Computed values

r²SCAN+rVV10 shifted to the HSE06 gap predicts that triclinic C8H7BaNO5 (space group #2) has an onset of direct absorption at 1 per μm of 3.86 eV, a calculated onset above band gap of 0.09 eV, an onset of direct absorption at 10 per μm of 3.94 eV, a direct absorption at 589 nm of 0.00 per μm and an efficiency of an ideal solar cell 0.5 μm thick by direct absorption of 0.2 %.
r²SCAN predicts that tetragonal intermetallic Mg2ZrZn (space group #99) has a permittivity at 633 nm (ε1) of 1.9 and a permittivity at 633 nm (ε2) of 26.
r²SCAN gives orthorhombic sodium palladium selenide (Na2PdSe2) (space group #36) an elastic constant (C44) of 17.7 GPa, an elastic constant (C55) of 8.0 GPa and an elastic constant (C66) of 12.9 GPa.
r²SCAN predicts that YPdAuIn (space group F-43m) has a mean Bader charge (Y) of 1.76 e, a mean Bader charge (Pd) of -0.91 e, a mean Bader charge (Au) of -1.18 e and a mean Bader charge (In) of 0.33 e.
r²SCAN gives trigonal zirconium germanide (Zr10Ge7) (space group #162) a nearest neighbours (Zr–Ge) of 2.62 Å and a nearest neighbours (Zr–Zr) of 2.86 Å.
r²SCAN gives monoclinic CdTcO4Cl (space group #12) a field gradient Vzz (Cl) of -10.5 ×10²¹ V/m², a field gradient's asymmetry (Cl) of 0.32, a quadrupole coupling size (Cl) of 20.6 MHz and a highest NQR line (Cl) of 10.5 MHz.
r²SCAN predicts that monoclinic thallium rhenium sulfide (Tl2Re3S6) (space group #15) has a calculated least direct gap with spin-orbit coupling of 1.45 eV.
r²SCAN+rVV10 predicts that cubic francium rhenium iodide (Fr2ReI6) (space group #225) has a net moment of 0.00 μB per atom.
r²SCAN predicts that orthorhombic intermetallic CaNiSn2 (space group #63) has a mean Bader charge (Ca) of 1.36 e, a mean Bader charge (Ni) of -0.66 e and a mean Bader charge (Sn) of -0.35 e.
r²SCAN predicts that orthorhombic scandium zinc sulfide (Sc4ZnS2) (space group #63) has a states at the Fermi level of 0.73 per eV per atom.
r²SCAN predicts that trigonal barium thulium neptunium oxide (BaTmNpO6) (space group #163) has an energy of formation of -3.22 eV per atom.
r²SCAN predicts that orthorhombic titanium niobium boride (TiNb3B4) (space group #25) has an elastic constant (C11) of 538 GPa, an elastic constant (C12) of 148 GPa, an elastic constant (C13) of 121 GPa, an elastic constant (C22) of 486 GPa, an elastic constant (C23) of 132 GPa and an elastic constant (C33) of 504 GPa.
r²SCAN+rVV10 predicts that Tl6CdI2Br6 (space group Fm-3m) has a calculated least direct gap of 2.66 eV and a calculated band gap with spin-orbit coupling of 2.11 eV.
r²SCAN+U+rVV10 predicts that PbMnO3 (space group P2/c) has a sizes of spin moments (with spin-orbit coupling, Mn) of 2.80 μB and a net spin moment (with spin-orbit coupling) of 3.00 μB per formula unit.
r²SCAN+rVV10 shifted to the HSE06 gap gives triclinic C30H22Cl2CuN2O12 (space group #2) a refractive index at 589 nm (at 34° from b) of 1.56, a refractive index at 589 nm (perpendicular to the ab plane) of 1.93 and a refractive index at 589 nm (at 41° from a) of 2.05.
r²SCAN+U+rVV10 predicts that orthorhombic potassium sodium copper chloride (K2NaCuCl5) (space group #36) has a field gradient Vzz (Na) of 0.68 ×10²¹ V/m², a field gradient's asymmetry (Na) of 0.42, a quadrupole coupling size (Na) of 1.71 MHz, a highest NQR line (Na) of 0.881 MHz, a field gradient Vzz (Cu) of 22.4 ×10²¹ V/m² and a field gradient's asymmetry (Cu) of 0.30.